Formula  Symmetry  Case  Functional  Heat of formation [eV atom⁻¹]  lab value
Mo2Nb3O14Rb  P-3m1, trigonal  -  HSE06  -2.40  -
kilchoanite (Ca3O7Si2)  -  -  r²SCAN  -3.31  Ca3O7Si2 (P21/c): formation enthalpy = -3940.1 kJ/mol (298 K)
Sn3O4  P21/c  -  HSE06  -1.43  -
Ca2NiSi3  C2221, orthorhombic  -  r²SCAN  -0.55  -
W3MoC4  Fmm2  -  r²SCAN  -0.17  -
LaMoO5  P21/c, monoclinic  -  r²SCAN  -2.63  -
W5Pt2  I4/mmm  no spin  r²SCAN  -0.05  -
BaO6Rb3SrTa  C2, monoclinic  -  r²SCAN  -2.54  -
GeMgO6Y2  Pmc21, orthorhombic  -  r²SCAN  -3.09  -
Nb3Ir5  Fmm2  -  r²SCAN  -0.64  -
B2C2Ta3  P-6m2, hexagonal  -  r²SCAN  -0.67  -
Cu4Ni2Sn5  C2/c, monoclinic  -  LDA  -0.15  -